formula & space group & system & functional & remark & formation energy E$_{f}$ [eV] \\
\hline
SiSn & C2 & neutral Si vacancy defect ($\mathrm{Vac_{Si}}$) (site 1 of 3), Sn-rich case, periodic cell with 30 atoms & PET-OMAD-S (machine-learned potential) & doubtful: a label or description may not fit the structure that was computed & 1.7 \\
SrCaPI & R3m & neutral P vacancy defect ($\mathrm{Vac_{P}}$), 28-atom supercell, elemental reference states & DFT (PBEsol) & - & 3.6 \\